Computed values

We ran DFT-LDA on a sheet of SrPbPI (two layers, turned 180°, Pb over P) (remark: doubtful) and found that its workfunction is 6.14 eV.

When Ba1 Hf2 O6 Sr1 (Fm3̄m, cubic) is calculated with DFT (PBE), the cell volume per atom is 14.5 Å³/atom.

We ran DFT (PBE) on SnPbGeSi (P-4m2) (2 + 2 superlattice) (remark: doubtful: the k-mesh, or the interpolation on it, may be too coarse) and found that its DOS within ~0.4 eV of E_F is 0.097 states/eV per atom.

We ran LAK on As1 La1 Rh1 (I4₁md, tetragonal) and found that its DOS within ~0.4 eV of E_F is 0.526 states/eV per atom.

We ran PBE+D3(BJ) on a free-standing 2D crystal of Br1 Hf2 I1 N2 and found that its unit-cell edge length a is 3.640 Å, its mean NN distance is 2.416 Å and its out-of-plane distance between the outermost atoms is 6.732 Å.

We ran PBE+D3(BJ) on Pd1 Pt1 Se2 Te2 (P2/m, monoclinic) (1:1 superlattice) and found that its ρ is 9.017 g/cc, its mean NN distance is 2.596 Å, its unit-cell edge length a is 4.987 Å, its lattice parameter b is 3.882 Å, its lattice constant c is 6.801 Å and its angle β between the conventional lattice vectors a and c is 91.50 °.

When ordered Mo₀.₅W₀.₅N (P3̄m1, trigonal) (1:1 superlattice) is calculated with PW91, the E_form is -0.35 eV atom⁻¹.

We ran DFT-LDA on Ba1 Br1 Cu1 O2 Sr1 (R3̄m, rhombohedral) (2:2 superlattice) (remark: doubtful) and found that its effective mass of electrons is 0.99 mₑ.